First-principles data

Compound & Space group & Case & Functional & Remark & Result \\
\hline
bare Ru(0001) surface & - & band of the symmetric Ga-C stretch of CH3 bonded to Ga (one mode per cell) at the reacting site after the step GaMe3 → GaMe2* + Me*, 1.0 nm² cell & rev-vdW-DF2 & not checked against measurements; the product may have lower forms & IR band intensity per simulation cell (electric field along the surface normal) 4.2 km/mol \\
monoclinic HfO2 & P21/c & Al on Hf's site next to Al on Hf's site, net spin 2 μB at charge +2 and 1 μB at charge +1 & HISS & the same atoms are lower as another defect; such values missed their lab check & effective vibrational energy ħΩ of the charge +2 state along the +2/+1 configuration coordinate 33 meV; ΔE$_{rel}$ at q = +1, initial geometry q = +2 1.66 eV; Huang–Rhys factor in charge state +1, starting from the geometry of charge state +2 46; effective vibrational energy ħΩ of the charge +1 state along the +2/+1 configuration coordinate 32 meV; emission bandwidth at 0 K for electron capture by a center of charge +2 0.57 eV \\
cubic gallium antimonide & F$\bar{4}$3m & Si substituting for Sb at the Ga core of a 30° Shockley partial, Burgers vector 1/6⟨112⟩, line along ⟨110⟩, glide plane (111), core structure: glide set, with its core atoms paired along the line, one defect per 17.3 Å of line & r2SCAN & this method missed its lab check in Si; only the best place tried, as it's hardly bound or is repelled; includes the potential of a charged line, which depends on the cell & defect–dislocation interaction energy at defect charge q = -1, with attraction counted as positive -0.01 eV \\
silicon-doped Hf$_{0.75}$Zr$_{0.25}$O$_2$ in the polar Pca2_1 phase, Si on 6.25% of cation sites & - & stress-free, one quasi-random Hf23Zr7Si2O64 cell, lowest unconstrained path found for polarization reversal in 32 formula units & r2SCAN+rVV10 & - & V‡ per cation site 33.25 Å3; calculated E$_{gap}$ (at the transition state) 4.80 eV \\
ordered Hf$_{0.5}$Zr$_{0.5}$O$_2$ & Pc & Ta$_{\mathrm{Hf}}$-Al$_{\mathrm{Hf}}$ pair, polar orthorhombic phase, Hf and Zr in alternate (001) planes, charge 0, atom: O with 1 Al at 2.04 Å, 2 Zr at 2.16 to 2.40 Å and 1 Ta at 2.23 Å, 2.0 Å from the defect & r2SCAN & - & net Bader charge on O in the ground state -1.39 e; Δq$_{Bader}$(O) relative to the pristine bulk -0.05 e \\
SiO$_2$ on strained Si$_{0.5}$Ge$_{0.5}$(001) lattice-matched in plane to Si & - & Si atom (bonded to 1 O at 1.67 Å, 1 Si at 2.38 Å and 1 Ge at 2.43 Å; 1.4 Å from the defect's centre; 0.6 Å into the Si0.5Ge0.5 from the interface) at an O vacancy (charge 0; 0.2 Å into the Si0.5Ge0.5 from the interface) in a stack & PBEsol ΔSCF on HSE06 geometries & atoms' shifts narrowly missed their lab check; one small model of the interface; the alloy is an ordered stand-in; the frozen core made Si's shifts 12% too large in test molecules & Si 2p core-level shift relative to the mean binding energy inside defect-free Si$_{0.5}$Ge$_{0.5}$ 1.17 eV; Si 2p ΔBE (initial-state part, ref. mean BE inside Si$_{0.5}$Ge$_{0.5}$ without the defect) 1.05 eV; core-hole screening term in the silicon 2p photoemission shift from the mean line inside the Si$_{0.5}$Ge$_{0.5}$ before the defect is introduced 0.12 eV \\
(Mg, Zr) co-doped layered hexagonal Al$_{0.75}$Sc$_{0.25}$N with 8.33% Mg and 8.33% Zr on the cation sites, layers held flat & - & stress-free, one quasi-random Al28Sc12Zr4Mg4N48 cell & r2SCAN+rVV10 & not checked against measurements & a lattice parameter 3.457 Å; lattice constant c 4.334 Å \\
Pt(MeCp)Me3 adsorbed on fluorinated bixbyite Y2O3(111), with 3.1 bridging F per nm² & - & coverage 0.52 per nm², intact & r2SCAN+rVV10 & not checked against measurements & adsorption energy, negative when adsorption is favourable -1.19 eV \\
Te-doped 2H-WS$_2$ (P63/mmc, 6.25% of S sites substituted, 2.3×10²¹ cm⁻³) & - & bulk layered crystal, periodic array of neutral dopants, at the undoped r2SCAN+rVV10 lattice, site symmetry 3m & r2SCAN+rVV10 & not checked against measurements & mean bond distance between the tellurium atom and its first neighbours 2.693 Å; Te displacement from the substitutional site 0.30 Å; average nearest-neighbor distance of the replaced atom in the undoped crystal 2.409 Å \\
atomic F adsorbed on Al-terminated γ-TiAl(110) precovered with 17.5 Al per nm² & - & 1.37 nm² cell & optB88-vdW//rev-vdW-DF2 & the same calculation in rev-vdW-DF2 missed its lab check on clean surfaces & surface binding energy of the adsorbate, E$_b$ (negative if bound) -5.65 eV; weakening of adsorption relative to the clean surface (positive if weaker) -0.28 eV \\
Hf$_{0.5}$Zr$_{0.5}$O$_2$ + 3.12 at.% Ba + 6.25 at.% Ta (cation basis), orthorhombic Pbca, antipolar & - & stress-free, one quasi-random Zr15Hf14Ta2BaO64 cell & r2SCAN & not checked against measurements & energy above the polar orthorhombic phase (Pca2_1) -13.8 meV per formula unit \\
aluminum nitride & - & O$_{\mathrm{N}}$-O$_{\mathrm{N}}$ pair, charge -1, spin 1/2, about C1 symmetry, nucleus: Al with 1 O at 1.80 Å, 2 N at 1.90 to 1.91 Å and 1 Al at 2.54 Å, 2.9 Å from the atom with the most spin & HSE06 & this charge is never the stable one; the isotropic part lacks core polarization & principal ²⁷Al hyperfine coupling of smallest magnitude 174 MHz; principal ²⁷Al hyperfine coupling of second-largest magnitude 178 MHz; principal ²⁷Al hyperfine coupling of largest magnitude 237 MHz \\
β-Si$_3$N$_4$(0001) slab capped with 6.0 NH$_2$/nm² and 6.0 NH/nm² & - & etch step (*N)2(*NH)SiBr + H2O(g) → (*N)2(*NH)Si(OH) + HBr(g) (H2O replacing Br), 1.50 nm² cell & transition-state theory on r2SCAN+rVV10 & this method missed its lab check on barriers; the saddle may be that of another motion & log10 of the elementary-step rate per free surface site in s⁻¹ from the gas at p = 1 Torr and T = 25 °C -13.7; log10 of the elementary-step rate per free surface site in s⁻¹ from the gas at p = 1 Torr and T = 250 °C -6.3; log10 of the elementary-step rate per free surface site in s⁻¹ from the gas at p = 1 Torr and T = 600 °C -2.2; log₁₀[k(25 °C)/s⁻¹] for reaction from the adsorbed complex -11.2; log₁₀[k(250 °C)/s⁻¹] for reaction from the adsorbed complex -0.3; log₁₀[k(600 °C)/s⁻¹] for reaction from the adsorbed complex 5.5 \\
α-cristobalite SiO2(101) with 4.9 single silanols per nm² & - & band of the bend of OH bonded to Si (mixed with the Si-O stretch of OH bonded to Si; motion of the slab's own bonds; the higher in wavenumber of 2 such; one mode per cell) at the reacting site before the step O-MoOCl3* + H2O → O-MoOCl2(OH)* + HCl (earlier: MoOCl4 binds at O-H and loses Cl as HCl), 1.6 nm² cell & PBEsol & not checked against measurements & IR band intensity per simulation cell (electric field along the surface normal) 120 km/mol \\
amorphous Ga-Zn oxide (Ga:Zn = 5:1) & - & Ga atom (with a share of the trapped electrons; neighbours O at 1.91, 1.91 and 2.05 Å; nearest metal Ga at 2.47 Å; 2.55 Å from the defect) at interstitial H (charge -1; as a hydroxyl; nearest metals Ga at 2.3 Å, Zn at 2.4 Å, Ga at 2.6 Å, Ga at 3.1 Å and Zn at 3.2 Å) & r2SCAN & a learned potential made the glass; metals trap two of the electrons & increase in s-electron count within the atomic sphere relative to the same atom without the defect 0.17 \\
gaseous Ga(NMe2)3 & - & name: tris(dimethylamido)gallium & G0W0@ωB97X-D3(BJ)//ωB97X-D3(BJ) & not checked against measurements & binding energy of occupied level 14 counted down from the HOMO, degenerate levels counted once 22.7 eV; binding energy of occupied level 15 counted down from the HOMO, degenerate levels counted once 25.2 eV; binding energy of occupied level 16 counted down from the HOMO, degenerate levels counted once 25.4 eV; binding energy of occupied level 17 counted down from the HOMO, degenerate levels counted once 27.3 eV \\
amorphous indium gallium zinc oxide with an atomic ratio of In:Ga:Zn = 10:1:1 & - & O atom (bonded to 4 In at 2.11 to 2.17 Å), defect-free, quenched sample 7 & LAK on r2SCAN geometries & such values missed their lab check; a learned potential made the glass & ¹⁷O QCC (C_Q) -1.19 MHz \\
amorphous ternary oxide containing gallium and zinc in a mole ratio of 2 to 1 & - & O atom (bonded to 2 Ga and 1 Zn; 3.64 Å from the defect) (the higher in shift of 2 such) at interstitial H (charge -1; as H on metal; nearest metals Zn at 1.6 Å, Ga at 1.9 Å, Ga at 2.9 Å, Ga at 2.9 Å and Ga at 3.0 Å) & r2SCAN & not checked against measurements; a learned potential made the glass; usually not the lowest form at this charge; without the cell's charged background, about 0.2 eV higher per unit of positive charge; with the core hole its sign may differ & initial-state ΔBE(O 1s) vs. the O mean in the defect-free film -0.32 eV; initial-state O 1s core-level binding energy shift relative to the same atom in the defect-free structure -0.17 eV \\
transition state in the aqueous cleavage of the Cd-S bond of Cd(OH)(H2O)2-SH (a cluster model of CdS) by H3PO4 & - & 3 further explicit waters, etchant at 1 mol/L, direct path with no adduct; at this point: 2 Cd-O bonds form and Cd-S breaks & ωB97M-V/SMD//B3LYP-D4 & - & Cd–S(leaving group) Wiberg bond index 0.08; IAO charge on the central Cd atom 1.57 e; q$_{IAO}$(leaving S) -0.78 e \\
Si(001)-2×1 without spectator adsorbates & - & band of the Si-Cl stretch of Cl bonded to Si (one mode per cell) at the reacting site before the step Cl* + H* → HCl(g) (at neighbouring atoms of two dimers in one row (Si-Cl and Sn-H)), 2.4 nm² cell & rev-vdW-DF2 & - & d$_{avg}$ of the bonds involved in the stretching mode 2.093 Å \\
surface step Co(CH$_2$CHCH$_2$)(CO)$_3$(ads) → Co(CO)$_3$(ads) + CH$_2$CHCH$_2$(ads) on Co/Si-terminated CoSi(100) with a preadsorbed I coverage of 5.1 nm⁻² & - & 1.56 nm² cell & RPBE//rev-vdW-DF2 & the reactant is unbound in this method, so this means little & E$_{TS}$ − E$_{IS}$, with the adsorbed reactant as initial state 2.79 eV \\
cubic aluminum antimonide & F$\bar{4}$3m & primary knock-on antimony atom, bonded to 4 Al, 144-atom cell at 0 K, kicked along [-0.08 -1 -0.75], 33° from pointing at a bonded neighbour, on a line that passes 0.7 Å from the Sb atom 4.3 Å ahead & r2SCAN molecular dynamics & - & highest kinetic energy reached by any atom except the primary knock-on atom after a recoil of 20.6 eV 5.4 eV; highest kinetic energy reached by any atom except the primary knock-on atom after a recoil of 22.6 eV 6.4 eV; highest kinetic energy reached by any atom except the primary knock-on atom after a recoil of 24.8 eV 7.5 eV \\
dissociation of adsorbed SiCl$_2$N(CH$_3$)$_2$ to adsorbed N(CH$_3$)$_2$ and SiCl$_2$ on Sc/Si-terminated ScSi(010) (c < a < b setting) & - & - & harmonic transition-state theory on optB88-vdW//rev-vdW-DF2 & the same calculation in rev-vdW-DF2 missed its lab check on barriers; further bonds break past the saddle & log10 k$_{fwd}$ (s⁻¹) at 200 °C 4.4; log10 k$_{fwd}$ (s⁻¹) at 300 °C 5.9; log10 k$_{fwd}$ (s⁻¹) at 400 °C 7.0; log10 of the site-normalized backward rate constant in s⁻¹ at unit coverages, 300 °C 2.9 \\
monoclinic Al$_7$BN$_8$ & Cm & Ag$_{\mathrm{B}}$, an ordered alloy & DD-RSH-CAM & less sure for a partly filled d or f shell & (0/+1) CTL above the VBM 1.20 eV; (0/+1) CTL below the CBM 4.69 eV; (-1/0) CTL above the VBM 1.66 eV; (-1/0) CTL below the CBM 4.24 eV; (-2/-1) CTL above the VBM 2.38 eV; (-2/-1) CTL below the CBM 3.51 eV \\
non-crystalline InGaZnO$_4$ & - & reaction In-O + NH3 → In-NH2 + H-O of one molecule with one In-O bond, at one 2.09 Å bond picked for a low transition state, with the attacked In bonded to 5 O, and the leaving O to 1 Zn and 2 In at angles of 93° and 132° to the bond & PBE0-D3(BJ) on r2SCAN+rVV10 geometries & not checked against measurements; a learned potential made the glass; other bonds change too; the search is unsure in glasses with a metal; includes a lasting rearrangement of the glass & E(pre-reaction complex) − E(empty glass) − E(free molecule) -0.17 eV \\
H$_2$O$_2$-mediated Ga-N cleavage of cluster GaCl$_2$(H$_2$O)-NHGa(OH)$_2$(H$_2$O) (modelling GaN) in aqueous solution, O-O bond kept & - & 3 further explicit waters, etchant at 1 mol/L, a path on which the metal first binds the new group & r2SCAN-D4/SMD//B3LYP-D4 & this method missed its lab check; the metal has fewer neighbors than in many solids, so may react far more easily than its film; the metal may hold too few waters; ωB97M-V's barriers on metals are below measured ones; forms with a further bridge, which can be much lower, were left out & Δ‡G at 25 °C (greatest increase from the reactants or any preceding local minimum) 66.3 kJ mol⁻¹; log10 of the per-bond transition state theory rate in s⁻¹ at 25 °C in 1 M etchant 1.2 \\
amorphous ternary oxide containing indium and zinc in a mole ratio of 1 to 3 & - & O atom (bonded to 1 In and 2 Zn; 3.47 Å from the defect) at an O vacancy holding one H (charge -1; as H on metal; the missing O was bonded to 1 In and 3 Zn; nearest metals Zn at 1.5 Å, Zn at 1.9 Å, In at 2.2 Å, Zn at 2.7 Å and Zn at 2.9 Å) & r2SCAN & not checked against measurements; a learned potential made the glass; it may ionize in a larger cell; metals trap two of the electrons, and in HSE06 such forms are almost never as stable as charge +1; without the cell's charged background, about 0.2 eV higher per unit of positive charge; with the core hole its sign may differ & initial-state ΔBE(O 1s) vs. the O mean in the defect-free film -0.69 eV; initial-state O 1s core-level binding energy shift relative to the same atom in the defect-free structure 0.04 eV \\
reaction Ti(CH3CH(CH3)O)4(g) + 2 SiH4(g) → TiSi2(s) + 3 CH3C(CH3)O(g) + C2H2(g) + CO(g) + 8 H2(g) & - & - & ωB97M(2) with measured sublimation enthalpies and rev-vdW-DF2's formation energy of the solid & the same calculation in ωB97M-V missed its lab check & ΔH$_{rxn}$(298 K) 7.99 eV \\
sinoite (disilicon dinitride oxide) & - & N$_{\mathrm{O}}$-N$_{\mathrm{O}}$ pair, charge -1, spin 1/2, about Cs symmetry, nucleus: N with 2 Si at 1.70 Å, part of the defect and with the most spin & PBEsol on HSE06 geometries & this charge is never the stable one & isotropic ¹⁴N hfcc 16.6 MHz; ¹⁴N anisotropic hyperfine constant b (A∥ = a + 2b) 29.0 MHz; ¹⁴N quadrupole coupling constant e²qQ/h 3.86 MHz; local spin population from Voronoi analysis 0.635 electrons \\
partially Br-substituted Ge(110):H (one H per top Ge atom, 4.4 H nm⁻² exchanged for Br) & - & removal of one surface atom as GeBr2(g), 1.36 nm² cell & r2SCAN+rVV10 & not checked against measurements; an upper bound & E$_{removal}$ (easiest site found, any ligands from the surface) 3.61 eV \\
fluorinated MgO(111), with 13.1 bridging F per nm² & - & recoil ejection of Mg from the surface, kick along the outward normal to the Mg atom, which has 3 Mg-O and 3 Mg-F bonds to the surface and lies 0.96 Å below the highest atom, 0.91 nm² cell at 0 K & r2SCAN molecular dynamics & not checked against measurements & estimated outward translational energy of the desorbed Mg atom after a recoil of 16.58 eV 0.82 eV; estimated outward translational energy of the desorbed Mg atom after a recoil of 18 eV 2.40 eV \\
cubic trinickel silicide & Pm$\bar{3}$m & Re diffusion by exchange with a vacancy, on Ni's site, paired with a vacancy of Ni & RPBE on r2SCAN geometries & not checked against measurements; activation energies built on it missed their lab check & 3D migration barrier 1.06 eV; highest transition-state energy among the impurity hops, referenced to the ground-state impurity–vacancy complex 1.06 eV \\